DFT results

Task: estimate the r2SCAN molecular dynamics result for a PKA on the N sublattice of disilicon dinitride oxide (Si2N2O-type structure (a > b > c), 3 Si neighbours, 200 atoms, 0 K, knock-on launched ≈3° from [010], 26° off the nearest bonded-neighbour direction, 0.6 Å impact parameter with the N atom 2.8 Å ahead, single 27.1 eV recoil).
Answer: d_min(O–Si) reached in the cell 1.50 angstrom and d_min(Si–Si) reached in the cell 2.26 angstrom